{"formula": "rhombohedral Ti₃V₃Ga₂", "sg": "R32", "xc": "r2SCAN meta-GGA", "mean Bader basin volume V_Bader of Ti [Å³]": 12.1, "mean Bader basin volume V_Bader of V [Å³]": 14.7, "mean Bader basin volume V_Bader of Ga [Å³]": 20.4}